Compound  Symmetry  Case  Method  Result
BaCu3O4  Cmmm, No. 65  +4.5% axial strain along [001] at fixed cross-section  PBEsol+DMFT  maximum long-time d-shell magnetic moment in the paramagnetic phase 0.454 μB; highest instantaneous on-site magnetic moment of the d electrons 0.911 μB; quasi-particle mass in units of the bare band mass 3.158
TiTaMo2Ge2  P4mm, No. 99  -  PBEsol+DMFT  maximum long-time d-shell magnetic moment in the paramagnetic phase 0.146 μB; highest instantaneous on-site magnetic moment of the d electrons 1.726 μB; quasi-particle mass in units of the bare band mass 1.102
MgCrH6  R-3  -  PBEsol+DMFT  maximum long-time d-shell magnetic moment in the paramagnetic phase 2.246 μB; highest instantaneous on-site magnetic moment of the d electrons 2.739 μB
NiCoSe2  R-3m, No. 166  -  PBEsol+DMFT  maximum long-time d-shell magnetic moment in the paramagnetic phase 1.013 μB; highest instantaneous on-site magnetic moment of the d electrons 1.281 μB